Computed values

| crystal | symmetry | system | theory | remark | result |
|---|---|---|---|---|---|
| InGaTe | P3m1 | (11-20) surface, 10.4 Å film | TM | doubtful: it includes the strain energy of another functional's geometry | surface energy σ 0.4 J m-2 |
| La4PoTe3 | Pm-3m | - | rev-vdW-DF2 | - | B_0 57 GPa |
| GaNb₂N | P6₃/mmc | - | DFT-LDA | - | mean density of states in a window of roughly ±0.4 eV centred on E_F 0.493 states/eV per atom |
| Zr3Ti2S10 | P-1 | N substituting for S (site 3 of 5), 1 in 20 | r2SCAN+D3(BJ) | - | theoretical largest eigenvalue gap in the neighborhood of the Fermi level 0.604 eV; theoretical HOMO-LUMO energy gap ΔE_HL 0.000 eV |
| NiYGe | Pnma | La_Y, 1 in 8 | r²SCAN | - | mean density of states in a window of roughly ±0.4 eV centred on E_F 0.563 states/eV per atom |
| Al₅Cu₃NiCo(110) slab | P4mm | 6.2 Å film | HSEsol | doubtful | mean density of states in a window of roughly ±0.2 eV centred on E_F 0.202 states/eV per atom; spin polarisation near the Fermi level -14.37 % |
| CuSiP₂ | I-42d | - | GGA-PBEsol | - | V/N 17 Å³/atom |
| CuY₂Se | P2₁/m | neutral Yᵢ, 32-atom cell | HSE | - | mean density of states in a window of roughly ±0.4 eV centred on E_F 0.470 states/eV per atom |
| ordered In₀.₅Ga₂Al₀.₅AsN₂ | P1 | - | r²SCAN | - | m_e* 0.15 mₑ |
| PtSn₂S₄Se₂ | Cm | atomically thin sheet, 2 layers | HISS | - | theoretical E_gap 2.1 eV |
| Mo₂WSi₆(001) slab | Fmmm | 13.6 Å film | HSE | - | theoretical E_gap 0.0 eV |
| ZrSe2 | R-3m | - | vdW-DF-cx | - | orientationally averaged effective hole mass (harmonic average) 0.244 mₑ |